First-principles data

TcBe22 (Fd-3m) by r2SCAN meta-GGA → root-mean-square displacement of Tc along one axis at 298 K 0.047 Å, root-mean-square displacement of Be along one axis at 298 K 0.077 Å
CoAl2Si2 (C2/m) by r2SCAN meta-GGA → root-mean-square displacement of Co along one axis at 298 K 0.066 Å, root-mean-square displacement of Al along one axis at 298 K 0.084 Å, root-mean-square displacement of Si along one axis at 298 K 0.075 Å